crystal; space group; theory; remark; ΔH_mix relative to BaSb2O6 (P-31m) and BaNb2O6 (P-31m) [meV per atom]
NbBaSbO6; No. 149; DFT (PBEsol); doubtful: the cell and its end members may not have kept one structure; 47.07